According to DFT-PBEsol, tetragonal Cs$_2$MnI$_5$Br [#107] has a bulk modulus K of 11 GPa.
According to PET-MAD-S 1.6+D3(BJ) (machine-learned potential), rhombohedral ordered Cd$_{0.25}$Hg$_{0.25}$Zn$_{0.5}$Se [#160] has a bulk modulus K of 55 GPa.